Calculations on tetragonal Y2Cu4Bi5 (I4/mmm, No. 139) with PET-OMAD-S (machine-learned potential) yield an E_f of -0.24 eV/atom. With MS1, we obtain for Si2BGe (C2/m) (remark: doubtful: a label or description may not fit the structure that was computed) a cell volume per atom of 17.8 Å^3/atom. With r2SCAN+rVV10, we obtain for trigonal MoSn2S6 (P-31m, No. 162) a lattice parameter a of 6.339 Å, a c-axis lattice parameter of 5.654 Å, a volumetric mass density of 4.436 g/cm3 and a mean nearest-neighbour distance of 2.459 Å. Calculations on UBi2 (P4/nmm) with DFT (PBEsol) (remark: not the ground state) yield a B0 of 72 GPa. Calculations on orthorhombic NiAuSn8 (C222, No. 21) (under biaxial strain of -2% in the (001) plane) with PET-OMat-S (machine-learned potential) yield an E(ε) − E(0) of 5.906 meV atom⁻¹ and an average in-plane stress (tensile positive) of -1.961 GPa. Calculations on orthorhombic La4RhAg3 (Pmm2, No. 25) with hybrid DFT (HSE06) yield a cell volume per atom of 27.9 Å^3/atom. With DFT-LDA, we obtain for tetragonal Cr3Pt4Cu (P4/mmm, No. 123) (remark: not the ground state) a computed Eg of 0.00 eV. With hybrid DFT (HSE06), we obtain for cubic ZnRh7 (Fm-3m, No. 225) a cell volume per atom of 13.5 Å^3/atom. With rev-vdW-DF2, we obtain for hexagonal TaWMo2Se8 (P-6m2, No. 187) (under biaxial strain of -3% in the (0001) plane) a DOS near EF (about ±0.4 eV) of 0.283 states/eV per atom, an E(ε) − E(0) of 26.81 meV atom⁻¹ and an average in-plane stress (tensile positive) of -7.051 GPa. With EAM (force field), we obtain for orthorhombic Co3Pd5 (Pmm2, No. 25) a lowest Γ-point phonon frequency excluding acoustic modes (imaginary reported as negative) of 59.30 1/cm. Calculations on trigonal Ga2Al4N3As3 (P3m1, No. 156) with MACE-MPA-0 (machine-learned potential) yield a stiffness matrix element C44 of 34.82 GPa, a ν_VRH of 0.342, an isotropic aggregate VP of 5.588 km/s, an isotropic aggregate VS of 2.738 km/s and a Debye temperature (elastic) of 359.5 K. With DFT (r2SCAN), we obtain for tetragonal Cd4Sb2Te (I4/mmm, No. 139) an E_f of 0.22 eV/atom. Calculations on B4N2AsSb (P-4m2) with MS-B86bl yield a DOS near EF (about ±0.2 eV) of 0.133 states/eV per atom. Calculations on orthorhombic TiCoGe (Pnma, No. 62) with SevenNet-l3i5 (machine-learned potential) yield a cell volume per atom of 13.8 Å^3/atom. With hybrid DFT (HSE06), we obtain for tetragonal KScTe4 (P4/nbm, No. 125) (in the unit cell of KGdTe4) a computed Eg of 0.45 eV. Calculations on tetragonal Co8Pt (I4/mmm, No. 139) (in the unit cell of Co8Ni) with DFT (r2SCAN) yield a DOS near EF (about ±0.2 eV) of 0.774 states/eV per atom, a spin polarization near EF of -67.00 %, an isotropic shear modulus μ (Hill approximation) of 121.4 GPa, a modulus of elasticity (Hill average) of 315.9 GPa, a stiffness matrix element C11 of 464.6 GPa and a stiffness matrix element C12 of 107.0 GPa.